Computed values

At the r²SCAN ΔSCF level, an In atom (neighbours O at 2.14, 2.19, 2.23, 2.27 and 2.50 Å; H at 1.79 Å; nearest metal In at 3.30 Å; 1.79 Å from the defect) at interstitial H (charge -1; as H on metal; nearest metals In at 1.8 Å, In at 2.2 Å, In at 2.8 Å, In at 3.0 Å and In at 3.3 Å) in amorphous indium-zinc oxide (5:1 In:Zn) (remark: not checked against measurements; a learned potential made the glass; the structure isn't a minimum in HSE06; usually not the lowest form at this charge; without the cell's charged background, about 0.2 eV higher per unit of positive charge) shows an In 3d BE shift vs. mean In BE of the defect-free film of -0.09 eV.
At the HSE06 ΔSCF on r²SCAN geometries level, an In atom (neighbours O at 2.03, 2.04, 2.06 and 2.11 Å; nearest metal In at 3.24 Å; 2.44 Å from the defect) at an O vacancy (charge +2; the missing O was bonded to 1 In and 2 Ga; nearest metals In at 2.4 Å, Ga at 2.9 Å, In at 3.3 Å, Ga at 3.4 Å and Ga at 3.5 Å) in amorphous indium-gallium oxide (1:1 In:Ga) (remark: not checked against measurements; a learned potential made the glass; includes a lasting rearrangement of the glass; without the cell's charged background, about 0.2 eV higher per unit of positive charge) shows an In 3d BE shift vs. mean In BE of the defect-free film of 0.35 eV.
At the LAK ΔSCF on r²SCAN geometries level, an In atom (with a share of the trapped electrons; neighbours O at 2.18, 2.23, 2.25 and 2.60 Å; nearest metal In at 3.07 Å; 1.58 Å from the defect) at an O vacancy with one H 2.2 Å away (charge -1; as H on metal; the missing O was bonded to 2 In and 1 Zn; the metals nearest to the vacant site are In at 1.6 Å, In at 1.8 Å, Zn at 2.3 Å, In at 3.2 Å and In at 3.3 Å) in amorphous indium-zinc oxide (1:1 In:Zn) (remark: not checked against measurements; a learned potential made the glass; the structure isn't a minimum in HSE06; it may ionize in a larger cell; metals trap two of the electrons, and in HSE06 such forms are almost never as stable as charge +1; without the cell's charged background, about 0.2 eV higher per unit of positive charge) shows an In 3d BE shift vs. mean In BE of the defect-free film of -0.25 eV.
At the LAK ΔSCF on r²SCAN geometries level, an In atom (with a share of the trapped electrons; neighbours O at 2.18, 2.24, 2.25 and 2.36 Å; nearest metal In at 3.08 Å; 1.6 Å from the defect) at an O vacancy holding one H (charge -1; as H on metal; the missing O was bonded to 2 In and 2 Ga; nearest metals In at 1.6 Å, In at 2.0 Å, Ga at 2.2 Å, Ga at 3.0 Å and Ga at 3.3 Å) in amorphous In-Ga oxide (In:Ga = 2:1) (remark: not checked against measurements; a learned potential made the glass; it may ionize in a larger cell; metals trap two of the electrons, and in HSE06 such forms are almost never as stable as charge +1; includes a lasting rearrangement of the glass; without the cell's charged background, about 0.2 eV higher per unit of positive charge) shows an In 3d BE shift vs. mean In BE of the defect-free film of -0.76 eV.
At the HSE06 ΔSCF on r²SCAN geometries level, an In atom (neighbours O at 2.18, 2.22, 2.22, 2.25 and 2.44 Å; H at 1.79 Å; nearest metal Zn at 3.00 Å; 1.79 Å from the defect) at an O vacancy holding one H (charge -1; as H on metal; the missing O was bonded to 3 In; nearest metals In at 2.1 Å, In at 2.6 Å, In at 2.6 Å, Ga at 2.6 Å and Ga at 3.1 Å) in In-Ga-Zn oxide (amorphous, 2:1:3 metal atomic ratio) (remark: not checked against measurements; a learned potential made the glass; the structure isn't a minimum in HSE06; it may ionize in a larger cell; metals trap two of the electrons, and in HSE06 such forms are almost never as stable as charge +1; without the cell's charged background, about 0.2 eV higher per unit of positive charge) shows an In 3d BE shift vs. mean In BE of the defect-free film of 0.06 eV.